Calculated properties

compound & symmetry & system & functional & remark & m$_{h}$* in the heaviest direction (HSE06) [m_e] \\
\hline
Cd$_{3}$InGa$_{2}$As$_{3}$S$_{3}$ & Pmm2, No. 25 & carriers: holes & HSE06 & or more & 50 \\
Hg3V2O6 & P21/c & - & HSE06 & or more & 50 \\
K$_{5}$Na$_{2}$Mg$_{7}$H$_{8}$F$_{13}$ & P$\bar{4}$m2, No. 115 & carriers: holes & HSE06 & or more & 50 \\